{"formula": "CdTe", "case": "start: r²SCAN, carriers: holes", "xc": "G₀W₀@r2SCAN, with spin-orbit coupling where it matters, averaged at 300 K, over all directions", "avg. mh* at the G0W0 level [m_e]": 0.53, "experiment": "hole mass = 0.63 m_e"}
{"formula": "orthorhombic La2Zn2O5", "sg": "Pnma, #62", "xc": "r2SCAN", "r2SCAN electronic dielectric constant": 4.45}
{"formula": "orthorhombic La3CS2", "sg": "Fddd, #70", "xc": "r2SCAN", "formation energy per atom [eV/atom]": -1.73}
{"formula": "orthorhombic V4SiN3", "sg": "Cmcm, #63", "xc": "r2SCAN", "formation energy per atom [eV/atom]": -1.03}